With r2SCAN+rVV10, we obtain for planar-constrained hexagonal h-AlN with 8.33% of the cations replaced by Ca and 8.33% by Zr (-2% biaxial strain relative to the wurtzite phase's (0001) plane, one Al40Ca4Zr4N48 SQS cell) (remark: not checked against measurements) a lattice parameter a of 3.142 angstrom and a unit-cell parameter c of 4.732 angstrom.

With RPBE, we obtain for Ti5Si3 (P63/mcm) (Mn5Si3-type structure) a lattice parameter a of 7.516 angstrom and a c-axis length of 5.170 angstrom. Experimentally, it has a = 7.465 Å (hexagonal).

Calculations on perovskite BaZrO3 with 1 In for Zr and 1 interstitial H in 8 formula units (lowest arrangement found, stress-free, space group Pm, pseudocubic axes a ≤ b ≤ c) with PBEsol (remark: not checked against measurements) yield a lattice parameter a of 4.162 angstrom, a unit cell parameter b of 4.196 angstrom, a c-axis length of 4.207 angstrom, a volume per formula unit of 73.46 Å³, an avg. ∠M–X–M (X = anion linking MX₆ octahedra) of 170.5 degrees and a max. cell-angle deviation from 90° of 0.4 degrees.

With r2SCAN+rVV10, we obtain for rock salt AlN with Sr on 4.17% of the cation sites and Ti on 4.17% of the cation sites (stress-free, one quasi-random Al44Sr2Ti2N48 cell) (remark: not checked against measurements) a lattice parameter a of 4.110 angstrom.

With LDA, we obtain for planar-constrained hexagonal h-AlN with 16.7% of the cations replaced by Ca and 16.7% by Ge (fully relaxed, single Al32Ca8Ge8N48 SQS) (remark: not checked against measurements) a lattice parameter a of 3.385 angstrom and a unit-cell parameter c of 4.288 angstrom.

With r2SCAN+rVV10, we obtain for B1-phase Al0.67Sc0.33N with Mg occupying 4.17% and Hf occupying 4.17% of cation sites (fully relaxed, single Al28Sc16Hf2Mg2N48 SQS) (remark: not checked against measurements) a lattice parameter a of 4.249 angstrom.

Calculations on planar-constrained hexagonal h-GaN with 16.7% of the cations replaced by Ca and 16.7% by Sn (fully relaxed, single Ga32Ca8Sn8N48 SQS) with LDA (remark: not checked against measurements) yield a lattice parameter a of 3.465 angstrom and a unit-cell parameter c of 4.647 angstrom.

With PBEsol, we obtain for CaTiO3 in the perovskite structure with 2 Ba and 2 Zr substituting for Ca and Ti, respectively, per 8 f.u. (1 SQS, stress = 0, SG Cc, pseudocubic a ≤ b ≤ c) (remark: not checked against measurements) a lattice parameter a of 3.893 angstrom, a unit cell parameter b of 3.893 angstrom, a c-axis length of 3.971 angstrom and a volume per formula unit of 60.18 Å³.